First-principles data

PBEsol predicts that ZB ZnO:Li (Li on 8.33% of cation sites, compensating V_O on 4.17% of O sites) (unstressed, disorder represented by a single Zn₄₄Li₄O₄₆ quasirandom cell) (remark: not checked against measurements) has a ΔE vs. wurtzite (B4) of 14.5 meV per formula unit.
RPBE on r²SCAN geometries predicts that substitutional antimony on an hafnium site in a-Hf₄₁Si₁₁N₄₈ (site-averaged) (remark: not checked against measurements; a learned potential made the glass) has an E_sub (vs. bulk Sb and bulk Hf) of 3.63 eV.
r²SCAN + one-dimensional multiphonon theory with HSE06 coupling predicts that a native O interstitial in rock-salt MgO (μ_tot(q = +1) = 1 μB, μ_tot(q = 0) = 0 μB) (remark: from an extrapolated curve; other routes probably dominate; such values missed their lab check badly, and real capture can be far faster) has a σp (direct multiphonon, 300 K, q = 0) of 1.1e-19 cm².
optB88-vdW//rev-vdW-DF2 predicts that C₂H₅* on cod-precovered Ru(0001) (1.3 cod/nm²) (1.59 nm² cell, cod: 1,5-cyclooctadiene) (remark: the same calculation in rev-vdW-DF2 missed its lab check on clean surfaces) has an E_f (vs. CH₄(g), H₂(g)) of 0.96 eV.
r²SCAN gives molecular O₂ trapped interstitially in an amorphous In/Ga/Zn oxide, In:Ga:Zn = 1:3:6 (remark: a learned potential made the glass; not checked against measurements; only 4 of 8 sites gave a value; it may sooner change its charge at most sites; a lower hop is often missed; one hop doesn't show how mobile it is; the sites that gave a value needn't be typical) a standard deviation across sites next to voids of the minimum single-jump diffusion barrier of O₂ (q = 0) of 0.83 eV.
r²SCAN predicts that a Mn-on-Ga substitution next to a H interstitial in wurtzite GaN (μ_tot(q = +2) = 3 μB, μ_tot(q = +1) = 4 μB) (remark: the pair isn't bound at some charges; the carrier changes its orbital on the way; such barriers missed their lab check, and real ones can be far lower) has a hole capture barrier Eb (classical, CCD, initial charge state q = +1) of 0.08 eV.
r²SCAN on r²SCAN+rVV10 geometries predicts that a surface O atom (bonded to 3 La, and to Hf of the adsorbate; 0.7 Å below the adsorbate-free surface's top heavy atom) beside intact adsorbed HfCl4 on hydroxylated hexagonal La₂O₃(0001) surface at a coverage of 10.0 OH nm⁻² (adsorbed at a surface density of 0.83 × 10¹⁴ per cm²) (remark: one of several forms of this termination; the surface is metastable, as it has a lower form; a bond of the surface opens) has a ground-state Bader charge of O of -1.32 e.
TASK on r²SCAN+rVV10 geometries gives ferroelectric orthorhombic (Pca2_1) Hf₀.₅Zr₀.₅O₂(111) sandwiched between short-circuited Rh(111) electrodes (6 cation planes thick, ordered alloy, fcc Rh strained to fit the film, abrupt single-domain model, polarization counted from cubic fluorite, with 1 O added for each outermost cation at its top interface, polarized away from the top interface) (remark: not checked against measurements) a ΔΦBn (top interface, vs. stoichiometric interface) of 0.90 eV.